Computed values

At the PBEsol on r²SCAN+rVV10 geometries level, a freestanding HfO2 membrane with (101) faces and 6 cation layers, derived from the tetragonal P42/nmc polymorph (indexed on a 3.6 × 3.6 × 5.2 Å cell, bare, doped with 1 N for O and 1 F for O per 45 Å² cell, dopants in the middle layers) (remark: not checked against measurements; the doped film is only metastable) shows a solution energy (taking up HF and NH3 and giving off H2O) of 1.892 eV per N and a magnitude of the change on doping in the vacuum-level step of 0.09 eV.